Compound & Symmetry & Case & Functional & Remark & Result \\
\hline
In$_{2}$CdGeAs$_{4}$ & #121 & Al atom occupying a Ge lattice site, in the growth that favours it most & r²SCAN+rVV10 with HSE06 band edges & - & formation energy with Fermi level at valence band top (charge +1) 1.21 eV; formation energy with Fermi level at valence band top (charge 0) 0.57 eV; formation energy with Fermi level at valence band top (charge -1) 0.59 eV \\
Lu$_{2}$O$_{4}$ & #12 & vacancy on the O sublattice, site 4i at 0.4 0 0.55 & r²SCAN with HSE06 band edges & - & transition level above valence band (-3/-4) 3.67 eV; transition level below conduction band (-3/-4) 2.26 eV \\
Ga$_{4}$GeSb$_{2}$Te & #121 & B atom occupying a Ge lattice site, in the growth that favours it most & r²SCAN+rVV10 with HSE06 band edges & - & formation energy with Fermi level in mid gap 0.88 eV \\
LiHSO4 & P21/c & (010) surface, ending in LiO over O & r²SCAN+rVV10 & - & outer atoms move out from slab middle (O) -0.13 Å; outer atoms move out from slab middle (Li) -0.54 Å \\
Rb2YScTe4 & P2/m & Y on Rb's site, site 1e at 0.5 0.5 0, in the growth that favours it most & r²SCAN+rVV10 with HSE06 band edges & - & formation energy with Fermi level in mid gap 1.09 eV \\
(10-11) AlPdTi surface & #194 & top layer Al, then Ti & r2SCAN & - & work function 4.03 eV \\
(110) ordered In$_{1.75}$Ga$_{0.25}$O$_{3}$ surface & #15 & top layer InO$_{2}$, then In$_{2}$O$_{2}$, from the bulk band edges & r2SCAN & - & electron affinity 4.58 eV \\
ScInF4 & C2/c & interstitial H, in the growth that favours it most & r²SCAN with HSE06 band edges & - & formation energy with Fermi level at valence band top (charge +1) 0.60 eV; formation energy with Fermi level at valence band top (charge 0) 1.79 eV; formation energy with Fermi level at valence band top (charge -1) 3.92 eV \\
(101) AgPd$_{5}$P surface & #123 & top layer Pd, then Pd and Pd & r2SCAN & - & work function 4.58 eV \\
Y2CoB10 & Pbam & (010) surface, ending in Y over 2 B & r2SCAN & - & work function 2.75 eV \\
YScO3 & P63cm & neutral Sc vacancy, Sc-rich & r2SCAN & - & formation energy 13.05 eV \\
ordered In$_{0.75}$Al$_{0.25}$P & #215 & self-trapped hole (STH) & r2SCAN & no self-trapped carrier was found & trapping energy 0.00 eV \\
Ba4PtO6 & R-3c & (11-20) surface, ending in 2 Ba over 2 O & r2SCAN & - & tensile surface stress averaged over directions 0.8 N/m \\
ZnBeGe$_{2}$As$_{4}$ & #82 & self-localized electron & r2SCAN & no self-trapped carrier was found & trapping energy 0.00 eV \\
Y$_{7}$LaO$_{12}$ & #15 & Zr atom occupying a La lattice site, in the growth that favours it most & r²SCAN with HSE06 band edges & further charges may be stable & formation energy with Fermi level at valence band top (charge +1) -4.12 eV; formation energy with Fermi level at valence band top (charge -1) 6.03 eV \\
(100) C$_{3}$H$_{8}$Cl$_{5}$N$_{2}$NaO$_{2}$Os surface & #2 & top layer Cl (out of H$_{2}$ClO), then H$_{2}$O (out of H$_{2}$ClO) and Cl, from the bulk band edges & r²SCAN+rVV10 & - & ionization energy 6.04 eV \\
Sr2GaWO6 & P21/c & (10-2) surface, ending in half a plane of Ga over O & r²SCAN+U & - & tensile surface stress averaged over directions 0.3 N/m \\
(110) Na$_{2}$VO$_{8}$P$_{2}$ surface & #14 & top layer O, then O and O, from the bulk band edges & HSE06 & - & electron affinity 4.24 eV \\
Ti3N & R-3c & (11-23) surface, ending in N over 2 Ti and, on the other side, ending in 2 Ti over Ti & r2SCAN & - & mean surface energy 2.25 J/m²; mean tensile surface stress averaged over directions 1.1 N/m \\
RuBiO$_{5}$ & #1 & - & r²SCAN+rVV10 & - & exfoliation energy 16.5 meV/Å²; exfoliation energy 35 meV/atom; layer ionisation energy 6.95 eV \\
BAs & F-43m & Ge migration by the vacancy mechanism, zinc-blende, on B's site, paired with a vacancy of B, charge -2 & r2SCAN & - & migration barrier (in all three dimensions) 3.82 eV; top of the highest hop in which the guest moves 1.89 eV \\
PdSi3P4 & I-42m & (102) surface, ending in PdSi3P4 over PdSi3P4, from the bulk band edges & HSE06 & - & ionization energy 5.70 eV \\
β-Ga$_{2}$O$_{3}$ & #12 & N interstitial defect & HSE06 & further charges may be stable & transition level above valence band (+3/+1) 1.69 eV; transition level below conduction band (+3/+1) 2.52 eV; transition level above valence band (+1/0) 2.09 eV; transition level below conduction band (+1/0) 2.12 eV; transition level above valence band (0/-1) 4.06 eV; transition level below conduction band (0/-1) 0.15 eV \\
(100) Pd$_{4}$S surface & #114 & top layer half a layer of S, then Pd & r2SCAN & - & surface energy 1.24 J/m2 \\